At the PET-OMAD-S (machine-learned potential) level, a neutral missing Ge atom (VGe) (10-fold site) in orthorhombic ordered Ta5Ge2.5Si0.5 (F222) (32-atom host supercell, chemical potentials taken from the elemental phases) shows a formation energy of 3.74 eV.

At the MACE-MPA-0 (machine-learned potential) level, a neutral Se-on-Pb antisite defect (SePb) (site 2 of 2) in monoclinic Pb6SSe3Te2 (C2/m) (36-atom host supercell, chemical potentials taken from the elemental phases) shows a formation energy of 1.68 eV.

At the PET-MAD-S 1.6 (machine-learned potential) level, a neutral Si vacancy (site 4 of 5) in GeSi5 (P-6m2) (48-atom cell, Ge-rich) (remark: doubtful: the cell, or its vacuum, may be too small for this result) shows a formation energy of 3.19 eV.

At the SevenNet-0 (machine-learned potential) level, neutral H at an interstitial site (H_i) in monoclinic ordered Cd0.375Hg0.625Te (Cm) (32-atom host supercell, chemical potentials taken from the elemental phases) shows a formation energy of 0.72 eV.

According to DFT (PBEsol), a neutral N vacancy (next to 3 Mo, 2 Ta and 1 W) in TaWMo2N4 (C2) (24-atom cell, from the pure elements) has a formation energy of 1.49 eV.

According to HSE06 hybrid DFT, a neutral Si vacancy (next to 3 C and 1 Ge) in Si4C3Ge (Pmn21) (32-atom cell, from the pure elements) (remark: doubtful: it includes the strain energy of another functional's geometry) has a formation energy of 0.61 eV.

At the mBEEF level, neutral interstitial Sn (Sn_i) in hexagonal Ag6InSn (P-6m2) (24-atom host supercell, chemical potentials taken from the elemental phases) (remark: doubtful: it includes the strain energy of another functional's geometry) shows a formation energy of 2.58 eV.

At the SevenNet-l3i5 (machine-learned potential) level, neutral O at an interstitial site (O_i) in monoclinic K2NaInBr4 (P2/m) (32-atom host supercell, chemical potentials taken from the elemental phases) shows a formation energy of -0.41 eV.